Nb6MoRu3 (space group P21/m)
functional: r2SCAN
average Nb Bader charge: 0.72 e
average Mo Bader charge: -0.63 e
average Ru Bader charge: -1.24 e

BaInIrMg$_2$ (space group #123)
functional: r2SCAN
reflectivity at 450 nm: 48 %
reflectivity at 550 nm: 44 %
reflectivity at 633 nm: 39 %
reflectivity at 650 nm: 39 %

Ir$_4$PtRh$_5$ (space group #123)
functional: r2SCAN
formation energy per atom: 0.0 eV/atom

GaHfRh$_4$Zn$_2$ (space group #123)
functional: r2SCAN
V$_{zz}$ at the Ga nucleus: 0.32 ×10²¹ V/m²
asymmetry parameter η of the Ga EFG tensor: 0.00
magnitude of the Ga quadrupole coupling constant: 1.31 MHz
Ga NQR frequency ν$_{NQR}$ (highest line): 0.654 MHz

Al5Sb3Po3 (space group Pmm2)
functional: r²SCAN shifted to the HSE06 gap + SOC
n$_a$(589 nm): 3.63
n (E ∥ b, λ = 589 nm): 4.06
refractive index at 589 nm for light polarized along c: 3.89

Bi2FeSnO6 (space group P21/c)
functional: r²SCAN+U
bulk modulus B: 147 GPa

Ir$_2$O$_9$PdSr$_4$ (space group #1)
functional: r2SCAN
palladium 4d occupation number per atom: 8.6
mean energy of the filled palladium 4d states measured from the valence band edge: -2.75 eV
iridium 5d occupation number per atom: 6.7
mean energy of the filled iridium 5d states measured from the valence band edge: -4.05 eV
oxygen 2p occupation number per atom: 5.1
mean energy of the filled oxygen 2p states measured from the valence band edge: -3.86 eV

Au$_6$InSn (space group #123)
functional: r2SCAN
resistivity–mean free path product along the worst axis: 14.2 ×10⁻¹⁶ Ω m²

As$_4$Ga$_3$K$_3$ (space group #52)
functional: r²SCAN+rVV10
potassium 3p occupation number per atom: 6.0
mean energy of the filled potassium 3p states measured from the valence band edge: -14.43 eV
gallium 4s occupation number per atom: 1.1
mean energy of the filled gallium 4s states measured from the valence band edge: -6.40 eV
gallium 4p occupation number per atom: 1.9
arsenic 4s occupation number per atom: 1.6

Tl2UPuS4 (space group P2/m)
functional: HSE06
theoretical energy gap: 0.8 eV

Ge$_4$La$_3$Ru$_2$ (space group #12)
functional: r2SCAN
germanium 4s occupation number per atom: 1.4
occupied Ge 4s band centre relative to E$_F$: -8.56 eV
germanium 4p occupation number per atom: 2.7
occupied Ge 4p band centre relative to E$_F$: -2.63 eV

K2ZnGeF6 (space group R-3)
functional: r2SCAN
effective hole mass parallel to the ab plane: 1.1 mₑ
m*$_h$,∥c: 1.2 mₑ

Al$_8$Ga$_3$ (space group #12)
functional: r2SCAN
reflectivity at 450 nm: 92 %
reflectivity at 550 nm: 91 %
reflectivity at 633 nm: 90 %
reflectivity at 650 nm: 90 %

Ga$_2$La$_2$Pd$_3$ (space group #63)
functional: r2SCAN
average QTAIM atomic volume of La: 21.9 Å^3
average QTAIM atomic volume of Pd: 23.7 Å^3
average QTAIM atomic volume of Ga: 16.8 Å^3

BiRb$_2$Te$_4$Y (space group #10)
functional: r²SCAN+rVV10
formation energy per atom: -1.2 eV/atom

NaMnScTe3 (space group Cmcm)
functional: r²SCAN+rVV10
formation energy per atom: -1.1 eV/atom

Al$_4$Pt$_4$Sc$_3$ (space group #71)
functional: r2SCAN
average QTAIM atomic volume of Sc: 11.2 Å^3
average QTAIM atomic volume of Pt: 32.6 Å^3
average QTAIM atomic volume of Al: 6.9 Å^3

SrGa2Al2 (space group I4/mmm)
functional: r2SCAN
magnitude of the Ga quadrupole coupling constant: 28.0 MHz
Ga NQR frequency ν$_{NQR}$ (highest line): 14.0 MHz
V$_{zz}$ at the Al nucleus: -1.20 ×10²¹ V/m²
asymmetry parameter η of the Al EFG tensor: 0.00
magnitude of the Al quadrupole coupling constant: 4.25 MHz
Al NQR frequency ν$_{NQR}$ (highest line): 1.28 MHz

Bi$_3$LaMg$_2$ (space group #26)
functional: r²SCAN+rVV10
plasma frequency: 1.03 eV
Fermi velocity v$_F$ (rms): 3.31 ×10⁵ m/s
ρλ: 170 ×10⁻¹⁶ Ω m²
lowest free-carrier plasma energy: 0.75 eV
maximum plasma frequency: 1.39 eV
ρλ product along the best axis: 106 ×10⁻¹⁶ Ω m²

F$_6$Mg$_2$Zn (space group #164)
functional: r2SCAN
elastic stiffness C11: 171 GPa
elastic stiffness C12: 63.7 GPa
elastic stiffness C13: 49.4 GPa
elastic stiffness C33: 86.6 GPa
elastic stiffness C44: 34.4 GPa
elastic stiffness C14: 3.5 GPa

Al$_3$HfRu$_4$ (space group #47)
functional: r2SCAN
elastic stiffness C44: 100 GPa
elastic stiffness C55: 119 GPa
elastic stiffness C66: 110 GPa

C$_6$H$_7$BrO$_4$ (space group #4)
functional: r²SCAN+rVV10 shifted to the HSE06 gap
zero-frequency electronic refractive index: 1.66
electronic dielectric constant: 2.75
n(589 nm): 1.68
long-wavelength refractive-index anisotropy: 0.070
Δn(589 nm): 0.071
V$_d$: 43

BrClGe (space group #2)
functional: r²SCAN+rVV10
closest Ge–Cl contact distance: 2.30 Å
closest Ge–Br contact distance: 2.58 Å

Ag3Mg2SbO6 (space group P3112)
functional: HSE06
theoretical E$_g$^dir: 2.35 eV
theoretical band gap with SOC: 2.34 eV
theoretical minimum vertical band gap in the presence of SOC: 2.34 eV

Y3Sc3IrSi2 (space group P-62m)
functional: r2SCAN
real part of the dielectric function at 633 nm: 0.36
imaginary part of the relative permittivity at 633 nm: 12

Ag$_2$MgZn$_2$ (space group #12)
functional: r2SCAN
resistivity–mean free path product along the worst axis: 12.8 ×10⁻¹⁶ Ω m²

Bi$_2$O$_6$RhSc (space group #14)
functional: r2SCAN
b-axis hole mass m$_h$,b: 1.3 mₑ
hole effective mass m$_h$* at 8° from the (100) normal: 1.4 mₑ
m$_h$ at 8° to [001]: 2.2 mₑ

K$_3$PuO$_4$(OH)$_2$·2H$_2$O (space group #14)
functional: r²SCAN+U
average QTAIM atomic volume of K: 19.1 Å^3
average QTAIM atomic volume of Pu: 13.4 Å^3
average QTAIM atomic volume of O: 16.9 Å^3
average QTAIM atomic volume of H: 1.8 Å^3

Al$_4$Co$_3$Y$_3$ (space group #62)
functional: r2SCAN
formation energy per atom: -0.4 eV/atom

Ge$_4$Pd$_4$Sr$_3$ (space group #217)
functional: r2SCAN
closest Pd–Ge contact distance: 2.41 Å
closest Sr–Ge contact distance: 3.21 Å

YbPdSn (space group P-62m)
functional: r2SCAN
average QTAIM atomic volume of Yb: 16.1 Å^3
average QTAIM atomic volume of Pd: 23.6 Å^3
average QTAIM atomic volume of Sn: 25.1 Å^3

Mg4BiSbN (space group Cmcm)
functional: r2SCAN
N(E$_F$) with SOC: 0.23 per eV per atom